First-principles data

- scheelite strontium tungstate: r2SCAN meta-GGA calculated direct gap Eg^dir 4.97 eV
- lithium thiophosphate [I-43m]: r2SCAN meta-GGA magnetic moment 0.00 μ_B/atom
- VMoO5(OH) [P1]: r²SCAN, static, by perturbation theory powder d_eff in the static limit 38.64 pm/V, static SHG coefficient d for parallel polarizations in the optimal direction 77.24 pm/V
- wurtzite boron phosphide: HSE06 hybrid DFT formation energy per atom -0.48 eV atom⁻¹; vs experiment: BP (cubic, F-43m): formation enthalpy = -29 kcal/mol, or -0.629 eV/atom (295 K, from violet phosphorus)